Task: estimate the DFT-r2SCAN result for a Zn atom (bonded to 5 O; 2.62 Å from the defect) at interstitial H (charge +1; as a hydroxyl; nearest metals Zn at 2.5 Å, In at 2.6 Å, Zn at 2.6 Å, Zn at 2.6 Å and In at 3.0 Å) in non-crystalline In-Zn oxide of metal composition In:Zn = 1:2 (remark: such values missed their lab check; a learned potential made the glass; includes a lasting rearrangement of the glass).
Answer: quadrupole coupling C_Q of ⁶⁷Zn 16.3 MHz and field-gradient asymmetry η 0.15

Task: estimate the HSE06 on r2SCAN geometries result for a Zn atom (bonded to 4 O; 3.90 Å from the defect) at interstitial H (charge -1; as a hydroxyl; nearest metals Zn at 2.3 Å, Zn at 2.3 Å, Zn at 2.5 Å, Zn at 2.6 Å and Zn at 2.8 Å) in amorphous In-Ga-Zn oxide (In:Ga:Zn = 2:1:3) (remark: such values missed their lab check; a learned potential made the glass; metals trap two of the electrons, and in HSE06 such forms are almost never as stable as charge +1; includes a lasting rearrangement of the glass).
Answer: quadrupole coupling C_Q of ⁶⁷Zn 20.9 MHz

Task: estimate the LAK on r2SCAN geometries result for a Zn atom (bonded to 4 O; 3.63 Å from the defect) at an O vacancy holding one H (charge +1; as H on metal; the missing O was bonded to 2 Ga and 1 Zn; nearest metals Ga at 1.8 Å, Zn at 2.1 Å, Ga at 2.7 Å, Ga at 3.6 Å and Ga at 3.6 Å) in non-crystalline Ga-Zn oxide of metal composition Ga:Zn = 2:1 (remark: such values missed their lab check; a learned potential made the glass).
Answer: quadrupole coupling C_Q of ⁶⁷Zn 8.5 MHz

Task: estimate the HSE06 on r2SCAN geometries result for a Zn atom (bonded to 3 O; to 4 O without the defect; 2.36 Å from the defect) at an O vacancy holding two H (charge +2; as one H on metal and a hydroxyl; the missing O was bonded to 4 Zn; nearest metals Zn at 1.8 Å, Zn at 1.9 Å, Zn at 2.1 Å, Zn at 2.4 Å and Zn at 3.4 Å) in non-crystalline Ga-Zn oxide of metal composition Ga:Zn = 1:2 (remark: such values missed their lab check; a learned potential made the glass).
Answer: quadrupole coupling C_Q of ⁶⁷Zn 47.1 MHz

Task: estimate the DFT-r2SCAN result for a Zn atom (neighbours O at 1.92, 1.95 and 2.00 Å; H at 1.63 Å; nearest metal Zn at 2.64 Å; 1.63 Å from the defect) at interstitial H (charge -1; as H on metal; nearest metals Zn at 1.6 Å, Zn at 1.7 Å, Zn at 2.9 Å, Zn at 3.2 Å and Zn at 3.2 Å) in non-crystalline In-Zn oxide of metal composition In:Zn = 1:5 (remark: such values missed their lab check; a learned potential made the glass; usually not the lowest form at this charge; includes a lasting rearrangement of the glass).
Answer: quadrupole coupling C_Q of ⁶⁷Zn 12.9 MHz and field-gradient asymmetry η 0.78

Q: What does LAK on r2SCAN geometries give for a Zn atom (neighbours O at 1.95, 1.97, 2.01 and 2.02 Å; nearest metal Zn at 3.01 Å; 2.14 Å from the defect) at an O vacancy (charge +2; the missing O was bonded to 1 In and 2 Zn; nearest metals Zn at 2.0 Å, Zn at 2.1 Å, In at 2.3 Å, Zn at 3.2 Å and In at 3.6 Å) in non-crystalline In-Zn oxide of metal composition In:Zn = 5:1 (remark: such values missed their lab check; a learned potential made the glass)?
A: The quadrupole coupling C_Q of ⁶⁷Zn is 33.9 MHz and the field-gradient asymmetry η is 0.44.

Task: estimate the DFT-r2SCAN result for a Zn atom (neighbours O at 1.97, 1.99 and 2.08 Å; H at 1.60 Å; nearest metal Zn at 2.88 Å; 1.6 Å from the defect) at an O vacancy holding one H (charge -1; as H on metal; the missing O was bonded to 1 In and 2 Zn; nearest metals Zn at 1.7 Å, Zn at 1.9 Å, In at 2.3 Å, Ga at 3.3 Å and Ga at 3.7 Å) in amorphous In-Ga-Zn oxide (In:Ga:Zn = 1:2:1) (remark: such values missed their lab check; a learned potential made the glass; metals trap two of the electrons, and in HSE06 such forms are almost never as stable as charge +1).
Answer: quadrupole coupling C_Q of ⁶⁷Zn -20.8 MHz and field-gradient asymmetry η 0.86

Task: estimate the LAK on r2SCAN geometries result for a Zn atom (with a share of the trapped electrons; neighbours O at 1.90, 2.01 and 2.10 Å; nearest metal Zn at 2.49 Å; 4.36 Å from the defect) at interstitial H (charge -1; as a hydroxyl; nearest metals Zn at 2.2 Å, Zn at 2.4 Å, Zn at 2.5 Å, Zn at 2.5 Å and Zn at 2.6 Å) in non-crystalline In-Zn oxide of metal composition In:Zn = 1:3 (remark: such values missed their lab check; a learned potential made the glass; it may ionize in a larger cell; metals trap two of the electrons, and in HSE06 such forms are almost never as stable as charge +1).
Answer: quadrupole coupling C_Q of ⁶⁷Zn 21.9 MHz and field-gradient asymmetry η 0.67

Task: estimate the LAK on r2SCAN geometries result for a Zn atom (bonded to 4 O; 2.81 Å from the defect) at an O vacancy with one H 4.2 Å away (charge +1; as H on metal; the missing O was bonded to 3 In and 1 Zn; the metals nearest to the vacant site are In at 2.0 Å, In at 2.3 Å, In at 2.5 Å, Zn at 2.6 Å and Zn at 2.6 Å) in non-crystalline In-Zn oxide of metal composition In:Zn = 1:1 (remark: such values missed their lab check; a learned potential made the glass).
Answer: quadrupole coupling C_Q of ⁶⁷Zn -20.7 MHz

Q: What does HSE06 on r2SCAN geometries give for a Zn atom (bonded to 3 O; 3.97 Å from the defect) at an O vacancy holding one H (charge +1; as H on metal; the missing O was bonded to 2 In and 2 Zn; nearest metals Zn at 1.9 Å, Zn at 1.9 Å, In at 2.1 Å, In at 2.5 Å and Zn at 3.7 Å) in amorphous In-Ga-Zn oxide (In:Ga:Zn = 3:1:1) (remark: such values missed their lab check; a learned potential made the glass)?
A: The quadrupole coupling C_Q of ⁶⁷Zn is 52.4 MHz.

Q: What does HSE06 on r2SCAN geometries give for a Zn atom (bonded to 4 O; 3.84 Å from the defect) at an O vacancy holding two H (charge +2; as one H on metal and a hydroxyl; the missing O was bonded to 3 In and 1 Zn; nearest metals In at 2.2 Å, In at 2.4 Å, Zn at 2.5 Å, In at 3.1 Å and In at 3.2 Å) in amorphous indium gallium zinc oxide with an atomic ratio of In:Ga:Zn = 1:3:6 (remark: such values missed their lab check; a learned potential made the glass)?
A: The quadrupole coupling C_Q of ⁶⁷Zn is 21.0 MHz.

Q: What does DFT-r2SCAN give for a Zn atom (bonded to 5 O at 1.99 to 2.20 Å) in amorphous indium gallium zinc oxide with an atomic ratio of In:Ga:Zn = 5:1:3 (defect-free, quenched sample 5) (remark: such values missed their lab check; a learned potential made the glass; the sign means little, as η is near 1)?
A: The quadrupole coupling C_Q of ⁶⁷Zn is -17.5 MHz and the field-gradient asymmetry η is 0.97.